DFT results

Formula  Case  Method  Remark  E<sub>seg</sub>,min (from a substitutional site in bulk MoSi<sub>2</sub>, negative if bound) [eV]
Sb-on-Si substitution at the tetragonal-MoSi<sub>2</sub>(110)/Ti(0001) coincidence interface  1 solute per 0.71 nm², 4:9 surface unit cell match, twist angle 0.1°, Ti strain 2.8% and 2.5%  RPBE  not checked against measurements; an idealized interface, with no sites tried inside the Ti; a lower structure may exist; a lower, rearranged form isn't counted  -0.85